Task: estimate the GGA-PBEsol result for As1 Nb1 (space group I41md, #109) (-0.75% uniaxial strain along [110]).
Answer: strain energy per atom 0.867 meV atom⁻¹ and uniaxial stress (tension positive) -2.218 GPa

Task: estimate the MACE-MPA-0 (machine-learned potential) result for B3 V2 Zr2 (space group C2/m, #12) (+2% biaxial strain in the (010) plane, other dimensions held).
Answer: strain energy per atom 9.988 meV atom⁻¹ and average in-plane normal stress (+ tensile, − compressive) 5.608 GPa

Task: estimate the rev-vdW-DF2 result for Al1 Ga1 S3 (space group Cmc21, #36) (-2.25% biaxial strain in the (010) plane, other dimensions held).
Answer: strain energy per atom 12.71 meV atom⁻¹ and average in-plane normal stress (+ tensile, − compressive) -4.628 GPa

Task: estimate the HSE06 result for In3AlNAs3 (space group P3m1) (-1.2% biaxial strain in the (0001) plane).
Answer: strain energy per atom 3.052 meV atom⁻¹ and average in-plane normal stress (+ tensile, − compressive) -1.578 GPa